DFT results

formula & space group & functional & B$_{0}$ [GPa] \\
\hline
In3Br4 & Pm-3m & r2SCAN+rVV10 & 27 \\
Hg$_{3}$MoO$_{6}$ & No. 206 & r2SCAN+U & 33 \\
Ba$_{4}$AgHgSnSb & No. 160 & r2SCAN+rVV10 & 31 \\
Gd$_{2}$AsO$_{2}$ & No. 2 & r2SCAN & 73 \\
GaSi2P & R3m & r2SCAN & 90 \\
V$_{4}$NiB$_{4}$ & No. 71 & PBEsol & 276 \\
Ag2SiO3 & P21/c & r2SCAN & 84 \\
Ti3SnO8 & Immm & r2SCAN+rVV10 & 233 \\
LiTi2N3 & C2/c & r2SCAN & 209 \\
BiZrO$_{4}$ & No. 2 & r2SCAN & 116 \\
Sr2Y3N3H4 & I4/mmm & r2SCAN & 89 \\
La$_{6}$RhO$_{12}$ & No. 148 & r2SCAN & 127 \\